Simulation summary

PBEsol run on cubic BaTiO3 (Pm-3m), +1.5% uniaxial strain along [001] finished: energy relative to the unstrained cell = 2.062 meV/atom, uniaxial stress, positive in tension = 3.673 GPa